Compound, Space group, System, Method, Result
CdBeS2, I-42d, -, HSEsol, magnetic moment per atom 0.0 Bohr magnetons per atom
Mn5Co6Si, "Immm, no. 71", -, r2SCAN meta-GGA, shear modulus G 129 GPa; Young's modulus E 322 GPa
Ti3VMo, "R3m, no. 160", -, r2SCAN meta-GGA, K0 130 GPa
RbNa2TaO4, I-42m, -, r2SCAN meta-GGA, "κph,a (300 K, r2SCAN BTE) 3.15 W/(m K); κ_lat,b (300 K, BTE, r2SCAN) 3.15 W/(m K); r2SCAN BTE lattice thermal conductivity along c at room temperature 2.14 W/(m K); thermal-conductivity-weighted median phonon mean free path at room temperature from r2SCAN BTE calculations 16.2 nm; isotope-pure κph at room temperature, averaged over directions (BTE, r2SCAN) 2.81 W/(m K); 4-phonon to total scattering rate ratio for heat-carrying modes (phonon BTE, r2SCAN, 300 K) 12.6 %"
CuAlS2, P-4m2, carriers: holes, "PBEsol, with HSE06's band energies", "ρ_acoustic/ρ_total for holes, to the nearest 5% 5 %; HSE06 valence-band density-of-states mass 1.39 mₑ"
Ag2S3, "Fdd2, no. 43", -, HSEsol, heat of formation 0.0 eV/atom
tungsten diarsenide, "C2/m, no. 12", -, anisotropic Eliashberg theory in r2SCAN, anisotropic Eliashberg Tc (r2SCAN) 2.0 K
Hg2SeS, I-42d, -, r2SCAN meta-GGA, heat of formation -0.2 eV/atom